First-principles data

crystal, symmetry, case, theory, result
RbCl2F, "P4/mmm, #123", +1% uniaxial deformation along [100], BEEF-vdW, E(ε) − E(0) 0.143 meV per atom; uniaxial stress σ (positive in tension) 0.243 GPa
SrBi2O6, "P-31m, #162", "biaxial ε_∥ = +3%, (10-10) plane", SCAN+rVV10, E(ε) − E(0) 9.873 meV per atom; avg. in-plane stress (+ = tension) 3.546 GPa
K2HfCl2I4, "C2/m, #12", -1.2% uniaxial deformation along [001], DFT (PBEsol), E(ε) − E(0) 0.349 meV per atom; uniaxial stress σ (positive in tension) -0.261 GPa
Pb4CdSTe4, "R-3m, #166", +1% uniaxial deformation along [1-100], MACE-MPA-0 (machine-learned potential), E(ε) − E(0) 0.393 meV per atom; uniaxial stress σ (positive in tension) 0.384 GPa
Ga2AlP2As, Cm, +1.6% uniaxial strain along [100], DFT (r2SCAN), E(ε) − E(0) 2.273 meV per atom; uniaxial stress σ (positive in tension) 2.156 GPa
zinc-blende GaN, -, "ε = +3% along [111], all other strain components zero", MS-B86bl, E(ε) − E(0) 8.827 meV per atom; uniaxial stress σ (positive in tension) 9.851 GPa
SnC, P42/mnm, +1% uniaxial strain along [001], MACE-MPA-0 (machine-learned potential), E(ε) − E(0) 0.745 meV per atom; uniaxial stress σ (positive in tension) 1.365 GPa
WN2, Fd-3m, +1.2% biaxial strain in the (001) plane, DFT (r2SCAN), E(ε) − E(0) 2.308 meV per atom; avg. in-plane stress (+ = tension) 1.256 GPa